Calculated properties

crystal  case  method  remark  quadrupole coupling constant eQV_zz/h of ¹³⁷Ba [MHz]
m-hafnium oxide  S-Ba pair (S_O–Ba_Hf), charge +1, spin 1/2, on the O site with 3 Hf at a mean 2.08 Å, about C1 symmetry, nucleus: Ba with 7 O at 2.34 to 3.36 Å and 1 S at 2.84 Å, part of the defect, 2.84 Å from the atom with the most spin  PBEsol on HSE06 geometries  this charge is never the stable one; the sign means little, as η is near 1  -133